Computed values

| Compound | Symmetry | Case | Theory | Remark | Result | lab value |
|---|---|---|---|---|---|---|
| cubic manganese chromite | #216 | - | PW91+U | - | largest local spin magnetic moment μ_spin 4.556 μ_B | - |
| aluminum nitride | - | (10-10) facet, 5.4 Å thick | PW91 | - | computed Eg (direct) 2.604 eV | bulk AlN (wurtzite, P63mc): band gap = 6.2 eV (300 K, direct) |
| trigonal CoPdNi | #156 | (11-20) facet, 6.5 Å thick | vdW-DF2 | - | density of states N(E) averaged over approximately EF ± 0.2 eV 1.118 states/eV per atom; spin polarization ratio near the Fermi energy -67.41 %; largest local spin magnetic moment μ_spin 2.009 μ_B | - |
| tetragonal In4GaPAs4 | #119 | - | PBEsol | - | heat of formation -0.21 eV per atom | - |
| B1 hafnium carbide | - | (0 0 1) facet, 7.0 Å thick | PBE | - | average nearest-neighbor distance 2.279 angstrom; geometric slab thickness excluding atomic radii 4.632 angstrom; shortest nearest-neighbor distance 2.241 angstrom | - |
| rhombohedral TiIn3O6 | #146 | - | PBE | - | V/N 12.7 Å^3/atom | - |
| monoclinic Ni2AuAg | #12 | - | PET-OMat-S (machine-learned potential) | - | compression modulus 145 GPa | - |
| tetragonal PrScAgZn | #99 | - | SevenNet-0 (machine-learned potential) | - | V/N 22.7 Å^3/atom | - |
| monoclinic Be2Zn6S6TeSe | #6 | - | PBE | doubtful: it includes the strain energy of another functional's geometry | energy relative to the composition-weighted average of BeZn3S3Se and BeZn3S3Te in their R3m forms 2.410 meV per atom | - |
| GeCrTe3 | - | point defect Sb_Ge in a sheet, site fraction 1/6 | LAK | - | cell spin magnetic moment 17 μ_B; largest local spin magnetic moment μ_spin 3.198 μ_B | - |
| TiSiO4 | P21 | - | PBEsol | - | V/N 20.5 Å^3/atom | - |
| GaAlN2 | P4/mmm | (110) surface, 10.3 Å film | PBE0@PBE | - | IP 5.47 eV | - |